Calculated properties

RPBE at r²SCAN's lattice predicts that the Nb–N complex (Nb_{Hf}–Nᵢ) in baddeleyite-type HfO₂ (defect charge 0, O site with CN = 3, C1 point symmetry) (remark: the structure may be metastable in r2SCAN) has a bond length N-O (at the defect) of 1.479 Å.